rutile SnO2 in P42/mnm, Tc on Sn's site, charge +2, spin 1/2, about D2h symmetry, nucleus: Sn with 6 O at 2.04 to 2.14 Å, 3.21 Å from the atom with the most spin, mean of 2 alike by HSE06 hybrid DFT (remark: the isotropic part lacks core polarization) -> tin-119 hyperfine tensor eigenvalue with the smallest absolute value -568 MHz, ¹¹⁹Sn hyperfine A-tensor eigenvalue with the second-largest absolute value -572 MHz, largest-magnitude principal value of the ¹¹⁹Sn hyperfine tensor -631 MHz